Simulation summary

Task: estimate the TASK result for tetragonal SrKP in No. 129.
Answer: electron effective mass 0.39 electron masses

Q: What does MACE-MPA-0 (machine-learned potential) give for tetragonal SnTl4Ca5 in No. 123?
A: The formation energy is -0.5 eV per atom.

Q: What does PBEsol give for NaCl-type potassium hydride?
A: The shear modulus (Hill average) is 11.13 GPa, the Young's modulus (Hill average) is 26.67 GPa, the elastic constant C11 is 31.88 GPa, the elastic constant C12 is 6.12 GPa and the elastic constant C44 is 10.10 GPa.

Q: What does LDA give for rhombohedral AlSrB2O6 in No. 148 (at a pressure of 6 GPa)?
A: The density of states within about 0.2 eV of the Fermi level is 0.791 states/eV per atom.

Task: estimate the r2SCAN+D3(BJ) result for monoclinic CHN5O3 in No. 9.
Answer: calculated smallest direct gap 3.529 eV

Task: estimate the rev-vdW-DF2 result for carbon dioxide phase III (at a pressure of 8 GPa).
Answer: hole mass (harmonic mean over directions) 2.024 m_e

Task: estimate the LDA result for orthorhombic PtRuW2 in No. 47.
Answer: density of states within about 0.2 eV of the Fermi level 0.568 states/eV per atom and mean Fermi velocity 5.242 10⁵ m/s

Task: estimate the HSE06 result for hexagonal Ni13Pd3 in No. 187 (at a pressure of 10 GPa).
Answer: calculated band gap 0.0 eV

Q: What does LDA give for NbPt3S8 in P-3m1?
A: The density of states within about 0.4 eV of the Fermi level is 0.210 states/eV per atom.

Task: estimate the mBEEF result for orthorhombic Ni2Co3RuTa2 in No. 65.
Answer: magnetic moment 0.3 μB per atom

Q: What does SevenNet-0 (machine-learned potential) give for cubic SnIr7 in No. 225?
A: The lowest optical phonon at the zone centre (negative if imaginary) is 48.85 cm⁻¹.

Task: estimate the Stillinger-Weber (force field) result for rhombohedral cadmium selenide in No. 160.
Answer: elastic constant C44 28.93 GPa, Poisson's ratio (Hill average) 0.255, longitudinal speed of sound in a polycrystal 4.073 km/s, transverse speed of sound in a polycrystal 2.334 km/s and elastic Debye temperature 255.2 K
In the lab, CdSe (P63mc) shows a Poisson's ratio of 0.37, a longitudinal speed of sound of 3.63 km/s, a transverse speed of sound of 1.54 km/s (single crystal, 300 K, piezoelectrically active shear mode) and a Debye temperature of 181 K.